We ran r2SCAN+D3(BJ)-ATM on H_i⁰ in ordered Ga0.375Al0.625P [Amm2] (vs. pure elements, 32 atoms/cell) and found that its energy of formation is 2.02 eV.

When V_Si⁰ (site 1 of 3) in Hf3Co2Ni4Si6 [C2/m] (vs. pure elements, 45 atoms/cell) is calculated with SevenNet-0 (machine-learned potential), the energy of formation is 2.32 eV.

When V_Pd⁰ in PdAgS4 [P2/c] (vs. pure elements, 24 atoms/cell) is calculated with WC (remark: doubtful: it includes the strain energy of another functional's geometry), the energy of formation is 2.02 eV.

When V_C⁰ in Ta2PdC [R-3m] (vs. pure elements, 28 atoms/cell) is calculated with HSE (remark: doubtful: it includes the strain energy of another functional's geometry), the energy of formation is 2.46 eV.